Simulation summary

An Al atom (in C5H14AlO; bonded to O and 2 C, and to O of the surface) of reacted AlMe2(OiPr) (turned into C5H14AlO (with H from the slab, on O)) on TiN(111), with a full layer of O in the places of the next N, and H on one O in three (coverage 1.08 per nm²) was studied in r²SCAN ΔSCF on r²SCAN+rVV10 geometries (remark: not checked against measurements; an idealized termination; other products may be lower), where its initial-state part of the Al 2p3/2 shift (relative to Al bonded to O and 2 C in gaseous AlMe2(OiPr), after adding the adsorbate-free surface's work function) equals -0.20 eV.
A surface Al atom (bonded to 6 Ni and 2 Al, and to Cl of the adsorbate; 0.2 Å above the adsorbate-free surface's top heavy atom; one of 4 alike) beside intact adsorbed WCl5 on clean NiAl(110) surface (surface coverage 1.08 nm⁻²) was studied in r²SCAN ΔSCF on r²SCAN+rVV10 geometries (remark: its lab check passed, but had no case like this), where its initial-state term of ΔE$_B$(Al 2p3/2) relative to the substrate line equals 0.54 eV.